Computed values

1. Cl-atom loss on electron ionization of gaseous AlHCl (products: AlH⁺ + Cl + 2 e⁻): CCSD(T)//ωB97X-D3(BJ) (remark: not checked against measurements) minimum energy thermochemically required for the reaction at 0 K 11.88 eV
2. the reaction PF2* → PF* + F* on Si-terminated MnP-type RhSi(011) (axes b < a < c): RPBE//rev-vdW-DF2 (remark: not checked against measurements) ΔE_rxn (species adsorbed separately) -1.13 eV